reaction Co(iPr-amd)2(g) + 12 HCOOH(g) → Co(s) + 4 HCN(g) + 24 CO(g) + 27 H2(g), iPr-amd: N,N'-diisopropylacetamidinate
functional: rev-vdW-DF2
remark: this method missed its lab check, putting depositions too far uphill
ZPE-uncorrected reaction energy (electronic energies only): 40.01 eV
ΔG at 200 °C with each gas at 1 bar: 5.07 eV
ΔG at 300 °C with each gas at 1 bar: -0.74 eV
ΔG at 400 °C with each gas at 1 bar: -6.59 eV